DFT results

pyrite-type PdN$_{2}$, F incorporated on the N sublattice (F$_{N}$), 1 out of 32
functional: SevenNet-0 (machine-learned potential)
substitution energy E$_{sub}$: -0.73 eV

Ti$_{2}$Pt$_{2}$InBi [I$\bar{4}$2d]
functional: DFT (PBEsol)
volume per atom: 20.1 A^3/atom

TaCu$_{2}$Al [P4mm], neutral vacancy on the Al sublattice (V$_{Al}$), 32-atom supercell, referenced to the pure elements
functional: r2SCAN+SOC
formation energy E$_{f}$: 2.88 eV

YZrB4 [P6/mmm]
functional: DFT (PBEsol)
B$_{0}$: 208 GPa

ordered ZnS$_{0.4}$Se$_{0.2}$Te$_{0.4}$ [R3m], neutral vacancy on the Zn sublattice (V$_{Zn}$) (next to 3 S and 1 Se), 40 atoms per supercell
functional: DFT-LDA
calculated largest energy gap near the Fermi level: 1.059 eV
calculated HOMO-LUMO energy gap ΔE$_{HL}$: 0.000 eV

ordered In$_{0.375}$Al$_{0.625}$P [R3m], neutral vacancy on the P sublattice (V$_{P}$) (site 3 of 8), 48 atoms per supercell
functional: r2SCAN meta-GGA
largest single-site spin moment (m$_{max}$): 0.091 Bohr magnetons

Ag$_{2}$HgGeTe$_{4}$ [I$\bar{4}$2m]
functional: PET-OMAD-S+D3(BJ) (machine-learned potential)
remark: without LO-TO splitting
top zone-centre optical mode: 224 cm^-1

Ga$_{6}$TeSe$_{2}$S$_{3}$ [P3m1], Zn incorporated on the Ga sublattice (Zn$_{Ga}$) (site 3 of 6), 1 out of 18
functional: r2SCAN+D3(BJ)
substitution energy E$_{sub}$: 0.61 eV